Computed values

[r²SCAN+D3(BJ)] krypton in Fm-3m, no. 225, (111) biaxial strain, ε = +2%: electron effective mass = 0.48 m_e [expt.: unstrained Kr (solid, Fm-3m): electron mass = 0.5 m_e (from Wannier series of methyl iodide impurity, impurity absorption spectra)]
[LDA] SiH3BrClF in Pnma (remark: doubtful): electron effective mass = 4.05 m_e
[vdW-DF2] KNbO3 in P4mm, +1.8% shear strain between [110] and [001] (remark: doubtful: the cells may differ in a second way, such as a distortion that only some of them made, so their differences needn't come from the stated change): electron effective mass = 0.58 m_e
[r2SCAN] LaPS in Pnma: electron effective mass = 0.35 m_e
[r²SCAN+D3(BJ)] C10H12N2 in P21/c, no. 14, 1.5 GPa: electron effective mass = 1.25 m_e
[r²SCAN+rVV10] carbon diselenide in Pbcn, no. 60 (remark: doubtful): electron effective mass = 1.06 m_e
[HSE06] ilmenite cadmium metastannate, uniaxial strain ε = -2.4% along [1-100]: electron effective mass = 0.23 m_e
[rev-vdW-DF2] ordered BiSn0.5Ge0.5SbTe4 in Pm, no. 6 (remark: doubtful: the gap is so narrow that the bands may be inverted): electron effective mass = 0.12 m_e